compound & case & functional & remark & energy of the transition state less that on the clean surface, both relative to the gas [eV] \\
\hline
reaction Ru(Me-amd)2(CO)2* + H* → Ru(Me-amd)(CO)2* + HMe-amd* on Ru(0001) precovered with 5.0 H per nm² & 1.59 nm² cell, HMe-amd: N,N'-dimethylacetamidine, Me-amd: N,N'-dimethylacetamidinate & optB88-vdW//rev-vdW-DF2 & the same calculation in rev-vdW-DF2 missed its lab check on clean surfaces' barriers; the saddle has no imaginary mode on a rigid slab; the search may have missed a lower arrangement of the layer; the clean surface's value is doubtful; the barrier may be too low, as DFT didn't follow the whole path; DFT didn't follow the whole path; the clean surface's cell may differ in width & -0.09 \\